Simulation summary

1. Sb4S3Te3(010) slab (space group #12), 8.2 Å film: PW91 electron affinity 3.7 eV
2. Ge2S2TeSe, two-dimensional structure: rSCAN (remark: doubtful) work function 4.9 eV
3. HfSeTe (space group P3m1), sheet, 1 layer: PET-OMat-S (machine-learned potential) (remark: doubtful: it includes the strain energy of another functional's geometry) formation energy -1.1 eV per atom
4. Zn2SSe (space group #156), indium incorporated on the zinc sublattice (In_Zn) (next to 1 S and 3 Se), 1 in 18: BLYP (remark: doubtful: it includes the strain energy of another functional's geometry) substitution energy 1.4 eV
5. wurtzite MgO (space group #186), aluminum incorporated on the magnesium sublattice (Al_Mg), 1 in 18: TPSS (remark: doubtful: it includes the strain energy of another functional's geometry) substitution energy 0.6 eV
6. LuScO2Br2 (space group P4mm), sheet, 1 layer: optB88-vdW (remark: doubtful) electron affinity 4.3 eV
7. chalcopyrite CdGeAs2 (space group I-42d), (110) surface, 16.8 Å film: PBE ionization potential 4.9 eV
8. La2Al2I (space group #194), neutral lanthanum vacancy (V_La), 30-atom cell, from the pure elements: PBE (remark: doubtful: it includes the strain energy of another functional's geometry) formation energy 2.6 eV